Calculated properties

According to RPBE on rescaled rev-vdW-DF2 geometries, In-doped stepped Rh(211) (one dopant atom on the Rh site 4.5 Å below the surface) (remark: the same calculation in rev-vdW-DF2 missed its lab check on pure metals) has an E_subst for In replacing Rh, with μ(In) = E(InH3, gas) − (3/2)E(H2, gas) and μ(Rh) = E(solid Rh) per atom of -1.75 eV.

At the DFT (r2SCAN) level, silicon carbide in P63mc (4H polytype, in shear on (10-11) along [-12-10], other stresses relaxed) shows a volumetric strain at a shear strain of 21% of -0.3 %, a volumetric strain at a shear strain of 24.5% of -0.5 %, a volumetric strain at a shear strain of 28% of -0.9 %, a volumetric strain at a shear strain of 31.5% of -1.5 % and a volumetric strain at a shear strain of 35% of -2.4 %.